Computed values

| compound | system | method | remark | segregation energy from a substitutional site in bulk Mo (negative if bound) [eV] |
|---|---|---|---|---|
| Ru at a Σ3(110) twist GB in bcc Mo | substitutional at the most compressed Mo site, one solute per 0.84 nm² | r2SCAN | this method missed its lab check | -0.06 |